Computed values

compound & space group & theory & bare intraband plasma frequency ħω_p [eV] & lowest principal unscreened plasma frequency [eV] & lowest bulk plasmon energy [eV] & −ε′/ε″ (633 nm) & total solar absorptance of an opaque surface [%] & daylight transmittance of a 10 nm film [%] \\
\hline
tetragonal MgPt$_2$Zn$_2$ & P4/mbm, no. 127 & r²SCAN & 5.79 & 5.04 & 14.62 & 0.63 & 37 & 35 \\
orthorhombic Ca$_3$Ir$_4$Ge$_4$ & Immm, no. 71 & r²SCAN & 3.57 & 2.13 & 15.99 & 0.03 & 45 & 27 \\
tetragonal ScPdSn$_2$ & I4/mmm, no. 139 & r²SCAN & 5.00 & 4.18 & 13.77 & 0.54 & 32 & 21 \\
tetragonal Ni$_{12}$As$_5$ & I4/m, no. 87 & r²SCAN & 3.15 & 2.90 & 19.28 & 0.25 & 42 & 32 \\